{"compound": "[Ba(NH3)(H2O)8]²⁺ complex in water", "system": "capped square antiprismatic, singlet", "method": "B3LYP-D4/C-PCM with 12 explicit outer waters", "Ba–NH₃ distance (mean) [angstrom]": 2.937, "mean Ba–O(H2O) bond length [angstrom]": 2.905, "H-bond count with outer waters (solute as donor)": 14, "number of H-bonds accepted from outer-shell waters": 5}